First-principles data

## Ba2Mg2As2O [C2/m]
r²SCAN + spin-orbit coupling results
ratio of electrical conductivity to relaxation time at 900 K without doping: 0.00063 ×10¹⁸ per Ω m s

## Cd4ZnS5 [R3m], electron transport
r²SCAN + spin-orbit coupling results
Seebeck coefficient at 300 K and a carrier concentration of 1e+18 cm⁻³: -265 μV/K
Seebeck coefficient at 300 K and a carrier concentration of 1e+19 cm⁻³: -102 μV/K
Seebeck coefficient at 300 K and a carrier concentration of 1e+20 cm⁻³: -29 μV/K

## Sr2Bi2O5 [Pnma]
r2SCAN results
ΔE_f: -2.13 eV per atom

## Ga3AlSb4 [P-43m], p-type conduction
HSE06 + spin-orbit coupling results
Seebeck coefficient at 900 K and a carrier concentration of 1e+18 cm⁻³: 464 μV/K
Seebeck coefficient at 900 K and a carrier concentration of 1e+19 cm⁻³: 360 μV/K
Seebeck coefficient at 900 K and a carrier concentration of 1e+20 cm⁻³: 182 μV/K

## CaMgGe2O6 [C2/c]
r2SCAN results
ω_max: 912 cm-1
frequency of the highest longitudinal optical (LO) mode at the Γ point: 912 cm-1
mean phonon frequency: 392 cm-1
equivalent Debye temperature for the first phonon frequency moment: 753 K
widest gap in the phonon density of states: 83 cm-1
zero-point vibrational energy (ZPVE): 73.0 meV per atom

## La3ZnAlS7 [P63], p-type conduction
r²SCAN + spin-orbit coupling results
maximum PF/τ at 300 K: 7.1 ×10¹⁰ W/(m K² s)
maximum PF/τ at 600 K: 17 ×10¹⁰ W/(m K² s)
maximum PF/τ at 900 K: 22 ×10¹⁰ W/(m K² s)

## Sc3IrO6 [R-3]
r2SCAN results
frequency of the strongest IR mode: 443 cm-1
intensity of the strongest infrared line: 1808 km/mol
total IR intensity: 9089 km/mol
largest ω_LO among the polar modes: 698 cm-1

## Ca6SeS5 [C2/m], T/K = 600
r2SCAN results
phonon thermal conductivity (κ_ph): 4.9 W m-1 K-1
phonon thermal conductivity of the isotopically pure crystal: 5.0 W m-1 K-1
phonon thermal conductivity for a grain size of 100 nm: 3.5 W m-1 K-1
lattice thermal diffusivity: 2.9 mm²/s
C_V/V: 1.72 MJ/(m³ K)
heat-capacity-weighted anharmonic phonon linewidth as a percentage of frequency: 2.0